{"compound": "hexafluorobutadiene adsorbed on W(110), with half a layer of O in threefold hollows (2×1)", "system": "coverage 0.88 per nm², intact", "method": "r²SCAN+rVV10", "shortest bond from adsorbate F to surface W [Å]": 2.43, "shortest bond from adsorbate C to surface W [Å]": 2.21, "largest change in carbon-carbon bond length on adsorption [Å]": 0.182, "largest C-F bond length change upon adsorption [Å]": 0.143}